First-principles data

With r2SCAN+rVV10, we obtain for Cd4Te3Se (P-43m) a rms displacement along one axis at 298 K (Cd) of 0.154 Å, a rms displacement along one axis at 298 K (Te) of 0.133 Å and a rms displacement along one axis at 298 K (Se) of 0.132 Å. Calculations on TbPd2Ge2 (I4/mmm) with r2SCAN meta-GGA yield a rms displacement along one axis at 298 K (Tb) of 0.091 Å, a rms displacement along one axis at 298 K (Pd) of 0.099 Å and a rms displacement along one axis at 298 K (Ge) of 0.091 Å. With r2SCAN meta-GGA, we obtain for Mg2AlTaN4 (Pmn21) a rms displacement along one axis at 298 K (Mg) of 0.073 Å, a rms displacement along one axis at 298 K (Al) of 0.064 Å, a rms displacement along one axis at 298 K (Ta) of 0.056 Å and a rms displacement along one axis at 298 K (N) of 0.070 Å. With r2SCAN+rVV10, we obtain for CuAu-ordered Ga2SbAs (P-4m2) a rms displacement along one axis at 298 K (Ga) of 0.100 Å, a rms displacement along one axis at 298 K (Sb) of 0.092 Å and a rms displacement along one axis at 298 K (As) of 0.091 Å.